Computed values

At the LDA level, monoclinic Bi$_2$In$_2$Sb$_2$Te$_9$ in C2/m (remark: doubtful: it includes the strain energy of another functional's geometry) shows an energy of formation of -0.2 eV/atom.

At the PET-OMAD-S (machine-learned potential) level, tetragonal perovskite cesium strontium chloride shows a volume of 34 Å³/atom.